DFT results

formula; symmetry; system; method; 300 K Seebeck coefficient when doped to 1e+18 carriers per cubic centimeter [μV/K]; 300 K Seebeck coefficient when doped to 1e+19 carriers per cubic centimeter [μV/K]; 300 K Seebeck coefficient when doped to 1e+20 carriers per cubic centimeter [μV/K]; 300 K Seebeck coefficient when doped to 1e+21 carriers per cubic centimeter [μV/K]
AgPN2; I-42d; holes; HSE06+SOC; 604; 407; 222; 113
MgGaAlTe2Se2; P1; electrons; r²SCAN+SOC; -392; -204; -89; -37